CsCl-type RuSi (Pm-3m), (110) surface, 12.5 Å film by DFT (LDA) (remark: doubtful) -> electronic density of states near the Fermi level (within about 0.2 eV) 0.344 states/eV per atom
ZrSi3O8 (Cmmm) by SevenNet-l3i5+D3(BJ) (machine-learned potential) -> volume per atom 9.2 A^3/atom
PbSrTi2O6 (P4mm, #99), Na_Sr center, 1 in 4 by DFT (PBE) (remark: doubtful) -> total spin moment per cell 0.483 μ_B, largest atomic spin magnetic moment 0.058 μ_B
CuPt-ordered InAlP2 (R3m), (11-20) surface, 8.1 Å film by DFT (PBEsol) (remark: doubtful: it includes the strain energy of another functional's geometry) -> surface energy per unit area 0.78 J m-2
ZrN (P63/mmc, #194), (10-10)-oriented surface, 11.0 Å film by DFT (LDA) -> surface energy per unit area 2.62 J m-2
zinc-blende Si0.5Ge0.5 (F-43m, #216) by PET-OMat-S (machine-learned potential) -> G_VRH 53.19 GPa, E_VRH 128.2 GPa, stiffness matrix element C11 125.0 GPa, stiffness matrix element C12 46.08 GPa, stiffness matrix element C44 64.96 GPa, Poisson's ratio (Voigt–Reuss–Hill average) 0.205
InAl3N4 (P3m1) by HSE06@PBE -> theoretical minimum direct energy gap 2.582 eV
SnPtTe4, slab cut parallel to the (110) plane, about 11 Å thick ({100} on the underlying cubic axes), with Hf for the outermost Pt by hybrid DFT (HSE06) -> theoretical energy band gap 0.54 eV